{"compound": "Sn2MgO3", "space_group": "P4/nmm", "system": "-1.5% biaxial strain in the (001) plane", "method": "rev-vdW-DF2", "atomic volume [Å^3/atom]": 17.3}
{"compound": "Pb2HfSnO6", "space_group": "I4/m", "method": "PBEsol", "electron band mass [m_0]": 0.30}
{"compound": "ZnPbTe2", "space_group": "I4/mcm, no. 140", "system": "at 4 GPa", "method": "CHGNet 0.3.0 (machine-learned potential)", "atomic volume [Å^3/atom]": 27.0}
{"compound": "NiCo4Y", "space_group": "P-6m2, no. 187", "system": "+6.75% shear strain between [11-20] and [0001]", "method": "PBE", "net spin moment [Bohr magnetons per atom]": 0.98}
{"compound": "MnFeCo3Pt3", "space_group": "P4mm", "method": "r2SCAN", "density of states N(E) averaged over approximately EF ± 0.2 eV [states/eV per atom]": 0.782, "spin polarization around the Fermi energy [%]": -56.33, "largest on-site spin moment [μ_B]": 3.592}
{"compound": "TiGe", "space_group": "P63/mmc", "method": "PBE", "remark": "without LO-TO splitting", "highest-frequency Γ mode without LO–TO splitting [cm-1]": 315}
{"compound": "Sn2NiCo", "space_group": "Pnnm, no. 58", "method": "PW91", "atomic volume [Å^3/atom]": 17.5}
{"compound": "TiSnS4", "space_group": "P-3m1", "system": "-0.8% biaxial strain in the (0001) plane", "method": "PBE+D3(BJ)", "unit cell dimension a [Å]": 3.503, "c lattice constant [Å]": 11.41, "density ρ [g/cc]": 4.039, "avg. NN distance rNN [Å]": 2.491, "minimum first-shell distance around Ti [Å]": 2.442, "longest Ti bond length in the first coordination shell [Å]": 2.442}